Calculated properties

amorphous InGaZnO4 with a low mass density of 5.24 g cm⁻³, Zn atom (bonded to 4 O; 3.47 Å from the defect) at interstitial H (charge -1; as H on metal; nearest metals Zn at 1.7 Å, Zn at 1.8 Å, Zn at 3.5 Å, Ga at 3.6 Å and In at 3.7 Å) | r2SCAN (remark: not checked against measurements; a learned potential made the glass; usually not the lowest form at this charge; includes a lasting rearrangement of the glass; without the cell's charged background, about 0.2 eV higher per unit of positive charge; with the core hole its sign may differ) | initial-state ΔBE(Zn 1s) vs. the Zn mean in the defect-free film: -0.14 eV | ΔEB(Zn 1s, initial state) with respect to the same site in the defect-free cell: -0.01 eV
amorphous In-Ga-Zn-O (In:Ga:Zn = 1:1:2), Zn atom (neighbours O at 1.95, 1.97, 1.98 and 2.00 Å; nearest metal Zn at 2.64 Å), defect-free, quenched sample 6 | r2SCAN (remark: not checked against measurements; a learned potential made the glass) | initial-state ΔBE(Zn 1s) vs. the Zn mean in the defect-free film: -0.32 eV
amorphous In-Ga-Zn oxide (In:Ga:Zn = 5:1:6), Zn atom (bonded to 4 O; 3.93 Å from the defect) at an O vacancy (charge 0; the missing O was bonded to 1 In, 1 Ga and 1 Zn; nearest metals Ga at 1.5 Å, Zn at 1.7 Å, In at 2.4 Å, Zn at 3.2 Å and In at 3.7 Å) | r2SCAN (remark: not checked against measurements; a learned potential made the glass; with the core hole its sign may differ) | initial-state ΔBE(Zn 1s) vs. the Zn mean in the defect-free film: -0.01 eV | ΔEB(Zn 1s, initial state) with respect to the same site in the defect-free cell: -0.23 eV
amorphous In-Zn-O with In:Zn = 1:1, Zn atom (bonded to 3 O; to 4 O without the defect; 2.52 Å from the defect) at interstitial H (charge -1; as a hydroxyl; nearest metals Zn at 2.5 Å, Zn at 2.5 Å, Zn at 2.6 Å, In at 2.6 Å and In at 2.6 Å) | r2SCAN (remark: not checked against measurements; a learned potential made the glass; metals trap two of the electrons, and in HSE06 such forms are almost never as stable as charge +1; without the cell's charged background, about 0.2 eV higher per unit of positive charge; with the core hole its sign may differ) | initial-state ΔBE(Zn 1s) vs. the Zn mean in the defect-free film: 0.99 eV | ΔEB(Zn 1s, initial state) with respect to the same site in the defect-free cell: 0.72 eV
amorphous In-Zn oxide (In:Zn = 1:5), Zn atom (bonded to 5 O; 3.49 Å from the defect) at an O vacancy (charge 0; the missing O was bonded to 3 In and 2 Zn; nearest metals In at 1.5 Å, Zn at 2.2 Å, Zn at 2.3 Å, In at 2.6 Å and In at 2.6 Å) | r2SCAN (remark: not checked against measurements; a learned potential made the glass; with the core hole its sign may differ) | initial-state ΔBE(Zn 1s) vs. the Zn mean in the defect-free film: -0.50 eV | ΔEB(Zn 1s, initial state) with respect to the same site in the defect-free cell: -0.09 eV
amorphous In-Ga-Zn-O (In:Ga:Zn = 1:3:6), Zn atom (bonded to 4 O; to 5 O without the defect; 3.99 Å from the defect) at interstitial H (charge -1; as a hydroxyl; nearest metals Ga at 2.3 Å, Zn at 2.4 Å, Zn at 2.7 Å, Zn at 2.8 Å and In at 3.0 Å) | r2SCAN (remark: not checked against measurements; a learned potential made the glass; metals trap two of the electrons, and in HSE06 such forms are almost never as stable as charge +1; without the cell's charged background, about 0.2 eV higher per unit of positive charge; with the core hole its sign may differ) | initial-state ΔBE(Zn 1s) vs. the Zn mean in the defect-free film: 0.40 eV | ΔEB(Zn 1s, initial state) with respect to the same site in the defect-free cell: 0.15 eV
amorphous In-Zn-O with In:Zn = 1:2, Zn atom (bonded to 4 O; 3.57 Å from the defect) at an O vacancy (charge +2; the missing O was bonded to 2 In and 2 Zn; nearest metals In at 2.2 Å, Zn at 2.3 Å, Zn at 2.4 Å, In at 2.6 Å and Zn at 3.4 Å) | r2SCAN (remark: not checked against measurements; a learned potential made the glass; includes a lasting rearrangement of the glass; without the cell's charged background, about 0.2 eV higher per unit of positive charge; with the core hole its sign may differ) | initial-state ΔBE(Zn 1s) vs. the Zn mean in the defect-free film: 0.14 eV | ΔEB(Zn 1s, initial state) with respect to the same site in the defect-free cell: 0.09 eV
amorphous In-Ga-Zn-O (In:Ga:Zn = 2:1:1), Zn atom (bonded to 4 O; 3.26 Å from the defect) at an O vacancy (charge 0; the missing O was bonded to 1 In and 2 Ga; nearest metals In at 1.5 Å, Ga at 1.7 Å, Ga at 2.8 Å, Zn at 3.2 Å and Zn at 3.3 Å) | r2SCAN (remark: not checked against measurements; a learned potential made the glass; with the core hole its sign may differ) | initial-state ΔBE(Zn 1s) vs. the Zn mean in the defect-free film: 0.08 eV | ΔEB(Zn 1s, initial state) with respect to the same site in the defect-free cell: 0.00 eV
amorphous In-Ga-Zn-O (In:Ga:Zn = 1:1:4), Zn atom (bonded to 4 O; 3.77 Å from the defect) at an O vacancy holding one H (charge +1; as H on metal; the missing O was bonded to 4 Zn; nearest metals Zn at 2.0 Å, Zn at 2.0 Å, Zn at 2.0 Å, Zn at 3.0 Å and Zn at 3.4 Å) | r2SCAN (remark: not checked against measurements; a learned potential made the glass; without the cell's charged background, about 0.2 eV higher per unit of positive charge; with the core hole its sign may differ) | initial-state ΔBE(Zn 1s) vs. the Zn mean in the defect-free film: 0.00 eV | ΔEB(Zn 1s, initial state) with respect to the same site in the defect-free cell: 0.07 eV
amorphous Ga-Zn oxide (Ga:Zn = 1:5), Zn atom (bonded to 4 O; 3.63 Å from the defect) at an O vacancy (charge +2; the missing O was bonded to 1 Ga and 2 Zn; nearest metals Zn at 2.0 Å, Ga at 2.0 Å, Zn at 2.5 Å, Zn at 3.2 Å and Ga at 3.2 Å) | r2SCAN (remark: not checked against measurements; a learned potential made the glass; without the cell's charged background, about 0.2 eV higher per unit of positive charge; with the core hole its sign may differ) | initial-state ΔBE(Zn 1s) vs. the Zn mean in the defect-free film: 0.00 eV | ΔEB(Zn 1s, initial state) with respect to the same site in the defect-free cell: 0.34 eV
amorphous In-Ga-Zn-O (In:Ga:Zn = 4:1:1), Zn atom (bonded to 5 O; to 4 O without the defect; 2.72 Å from the defect) at interstitial H (charge +1; as a hydroxyl; nearest metals Ga at 2.5 Å, In at 2.5 Å, In at 2.5 Å, Zn at 2.7 Å and In at 3.3 Å) | r2SCAN (remark: not checked against measurements; a learned potential made the glass; without the cell's charged background, about 0.2 eV higher per unit of positive charge; with the core hole its sign may differ) | initial-state ΔBE(Zn 1s) vs. the Zn mean in the defect-free film: 0.41 eV | ΔEB(Zn 1s, initial state) with respect to the same site in the defect-free cell: 0.24 eV
amorphous In-Zn-O with In:Zn = 1:3, Zn atom (bonded to 4 O; 3.84 Å from the defect) at an O vacancy holding one H (charge -1; as H on metal; the missing O was bonded to 4 Zn; nearest metals Zn at 1.3 Å, Zn at 1.7 Å, Zn at 1.7 Å, Zn at 2.8 Å and In at 3.3 Å) | r2SCAN (remark: not checked against measurements; a learned potential made the glass; it may ionize in a larger cell; metals trap two of the electrons, and in HSE06 such forms are almost never as stable as charge +1; includes a lasting rearrangement of the glass; without the cell's charged background, about 0.2 eV higher per unit of positive charge; with the core hole its sign may differ) | initial-state ΔBE(Zn 1s) vs. the Zn mean in the defect-free film: 0.01 eV | ΔEB(Zn 1s, initial state) with respect to the same site in the defect-free cell: -0.15 eV